First-principles data

## reaction Mo(EtCp)2* + O* → Mo(cyclo[C(CHCH3)CHCHCHCH])(EtCp)* + OH* on Mo(110)
rev-vdW-DF2 results
remark: the barrier may be too low, as DFT didn't follow the whole path
carbon-hydrogen distance in the activated complex (bond being broken): 1.88 angstrom
length of the forming H-O bond in the transition state: 1.03 angstrom
magnitude of the imaginary vibrational wavenumber at the saddle point, slab kept rigid: 35 cm-1
net QTAIM charge on the adsorbate in the transition state: -1.97 e
ZPVE correction to the forward barrier height: -0.07 eV

## the reaction cyclo[C(C(C)(CH2))CCC(CH3)(O)CHCH]* + O* → cyclo[C(C(C)(CH))CCC(CH3)(O)CHCH]* + OH* on Ru(10-11)
rev-vdW-DF2 results
carbon-hydrogen distance in the activated complex (bond being broken): 1.56 angstrom
length of the forming H-O bond in the transition state: 1.14 angstrom
magnitude of the imaginary vibrational wavenumber at the saddle point, slab kept rigid: 1151 cm-1
net QTAIM charge on the adsorbate in the transition state: -2.63 e
ZPVE correction to the forward barrier height: -0.17 eV

## reaction CH2CHCHCH2* + O* → CH2CHCCH2* + OH* on the Rh(111) surface
rev-vdW-DF2 results
carbon-hydrogen distance in the activated complex (bond being broken): 1.46 angstrom
length of the forming H-O bond in the transition state: 1.27 angstrom
magnitude of the imaginary vibrational wavenumber at the saddle point, slab kept rigid: 1642 cm-1
net QTAIM charge on the adsorbate in the transition state: -0.84 e
ZPVE correction to the forward barrier height: -0.20 eV